AgNi (R$\bar{3}$m), +1.5% uniaxial strain along [0001] by EAM (force field) (remark: without LO-TO splitting) → highest optical phonon frequency at Γ 214 1/cm
GeSn (F$\bar{4}$3m) by PBE (remark: without LO-TO splitting) → highest optical phonon frequency at Γ 217 1/cm